Crystal & Symmetry & Functional & Result \\
\hline
Cs$_{3}$Bi$_{2}$F$_{9}$ & P321 & r²SCAN & bismuth electric field gradient (V$_{zz}$) -25.4 ×10²¹ V/m²; (V$_{xx}$ − V$_{yy}$)/V$_{zz}$ at the Bi site 0.00; magnitude of e²qQ/h at the Bi site 259 MHz; highest NQR transition frequency for Bi 43.2 MHz \\
CaAg$_{2}$MgF$_{6}$ & P2$_{1}$/c & r²SCAN & electron effective mass for density of states calculations 0.52 m0; conduction band effective density of states N$_{c}$ at 300 K 9.4e+18 cm^-3; CB1–CB2 separation 2.14 eV; hole effective mass 19 m0; effective hole mass for density of states calculations 20 m0; effective density of states in the valence band at 300 K 2.2e+21 cm^-3 \\
ThIrBi & F$\bar{4}$3m & r2SCAN+rVV10 & V/N 26 Å³ per atom \\
Mn$_{3}$RhAl$_{4}$ & P2/m & r²SCAN & E$_{form}$ -0.5 eV/atom \\
Li$_{3}$PaPu$_{3}$S$_{8}$ & R$\bar{3}$m & r2SCAN shifted to the HSE06 gap & refractive index at 589 nm (E ⊥ c) 2.74; real part of the refractive index for E ∥ c at 589 nm 2.37 \\
Y2RuRhAl & Imm2 & r²SCAN & compression modulus 114 GPa \\
CaCo$_{2}$CP & Cmcm & r²SCAN & distance between the nearest cobalt and carbon atoms 1.72 Å; distance between the nearest cobalt and phosphorus atoms 2.26 Å; distance between the nearest calcium and carbon atoms 2.52 Å \\
Hf$_{3}$VSe$_{8}$ & R$\bar{3}$m & r2SCAN+rVV10 & distance between the nearest vanadium and selenium atoms 2.57 Å; distance between the nearest hafnium and selenium atoms 2.65 Å \\
Sc5Ni4Ga & P4/mmm & r²SCAN & gallium electric field gradient (V$_{zz}$) -3.68 ×10²¹ V/m²; (V$_{xx}$ − V$_{yy}$)/V$_{zz}$ at the Ga site 0.00; magnitude of e²qQ/h at the Ga site 15.2 MHz; highest NQR transition frequency for Ga 7.62 MHz \\
BiO$_{2}$ & I4/m & r²SCAN & E$_{form}$ -0.9 eV/atom \\
Fe$_{2}$MnGa & I4/mmm & r²SCAN & average QTAIM atomic volume of Fe 12.6 Å³; average QTAIM atomic volume of Mn 11.7 Å³; average QTAIM atomic volume of Ga 14.1 Å³ \\
AgSi$_{2}$BO$_{6}$ & C2/c & r²SCAN & magnitude of e²qQ/h at the B site 0.344 MHz; highest NQR transition frequency for B 0.189 MHz \\
Sr$_{2}$Cu$_{2}$O$_{5}$ & Pbam & r²SCAN & ε$_{2}$ at 0.5 eV excluding the intraband (Drude) term 19; ε$_{2}$ at 0.75 eV excluding the intraband (Drude) term 17; ε$_{2}$ at 1 eV excluding the intraband (Drude) term 19; ε$_{2}$ at 1.25 eV excluding the intraband (Drude) term 19; ε$_{2}$ at 1.5 eV excluding the intraband (Drude) term 14; ε$_{2}$ at 2 eV excluding the intraband (Drude) term 11 \\
SmPd2Ga & Pnma & r²SCAN & ε$_{2}$ at 0.5 eV excluding the intraband (Drude) term 63; ε$_{2}$ at 0.75 eV excluding the intraband (Drude) term 39; ε$_{2}$ at 1 eV excluding the intraband (Drude) term 34; ε$_{2}$ at 1.25 eV excluding the intraband (Drude) term 24; ε$_{2}$ at 1.5 eV excluding the intraband (Drude) term 25; ε$_{2}$ at 2 eV excluding the intraband (Drude) term 18 \\
Fr$_{2}$K$_{4}$Zn$_{2}$O$_{5}$ & C2/m & r2SCAN shifted to the HSE06 gap & E$_{onset}$ (direct absorption, α = 1/μm) 2.93 eV; calculated absorption onset relative to the band gap 0.07 eV; E$_{onset}$ (direct absorption, α = 10/μm) 4.68 eV; direct contribution to the absorption coefficient at 589 nm 0.00 per μm; ideal solar cell efficiency for a 0.5 μm thick absorber with direct absorption only 5.1 % \\
CrV$_{2}$Cl$_{6}$ & P$\bar{1}$ & HSE06 & highest Cr on-site moment magnitude within atom-centered spheres 3.44 μ_B; highest V on-site moment magnitude within atom-centered spheres 2.48 μ_B \\